Computed values

| Formula | Symmetry | Case | Method | Remark | Result |
|---|---|---|---|---|---|
| Mg4Au2Zn | R-3m | - | r2SCAN+SOC | - | electronic DOS in a window of about ±0.4 eV centered on the Fermi energy 0.273 states/eV per atom |
| Zr3Se4 | C2/m | (110) surface, 10.4 Å film | hybrid DFT (HSE06) | - | calculated E_gap 0.0 eV |
| WPt3Ag2 intermetallic | #123 | - | EAM (force field) | - | volume 16 Å3/atom |
| LaO3 | Cmcm | (001) surface, 10.4 Å film | SevenNet-0 (machine-learned potential) | - | specific surface energy 0.2 J/m^2 |
| ordered YIn1.5Al1.5N4 | #81 | neutral O interstitial (O(i)), 32 atoms per supercell, pure elements as reference | AM05 | doubtful: it includes the strain energy of another functional's geometry | formation enthalpy -0.3 eV |
| Sc2S3 | Fddd | (100) surface, 3.7 Å film | DFT (PBEsol) | - | specific surface energy 0.9 J/m^2 |
| LaZnAl2Si | I4mm | neutral La vacancy, 25-atom cell, from the pure elements | MACE-MPA-0 (machine-learned potential) | - | formation enthalpy 3.1 eV |
| Zn3SSeTe (100) | #44 | thickness t = 4.0 Å | DFT (PBEsol) | - | specific surface energy 0.3 J/m^2 |
| Cd3MnS2Se2 | C2/m | - | DFT (PBEsol) | - | electronic DOS in a window of about ±0.4 eV centered on the Fermi energy 0.193 states/eV per atom; spin polarization ratio near the Fermi energy 53.98 %; maximum local spin moment 4.173 Bohr magnetons |
| InGeI3 | Cmcm | (110) surface, 4.1 Å film | DFT (r2SCAN) | doubtful: the cell's symmetry or starting geometry may have kept it from a lower structure | specific surface energy 0.2 J/m^2 |
| PtSnSe | Pca21 | - | PET-OMat-S (machine-learned potential) | - | compression modulus 104 GPa |
| Zr3O (zirconium oxide) | #182 | - | DFT (PBEsol) | - | E_f -1.5 eV/atom |
| Rh2AgZn3 intermetallic | #65 | neutral antisite Ag on the Zn sublattice (AgZn) (14-fold site), supercell of 24 atoms | DFT (r2SCAN) | - | average outward displacement of the defect's nearest neighbors 0.024 Å; displacement d_max of the most displaced host atom 0.100 Å |
| B2Al3N5 | #44 | - | MS2 | doubtful | hole conductivity effective mass (directional harmonic mean) 0.806 mₑ |
| Hf2GaC (hafnium gallium carbide) | #160 | neutral antisite Ga on the C sublattice (GaC), 28 atoms per supercell, pure elements as reference | DFT (PBEsol) | - | formation enthalpy 4.5 eV |
| Sr3Mg2Au3Sn | Amm2 | (010) surface, 6.7 Å film | HSE12s | - | electronic DOS in a window of about ±0.2 eV centered on the Fermi energy 0.507 states/eV per atom |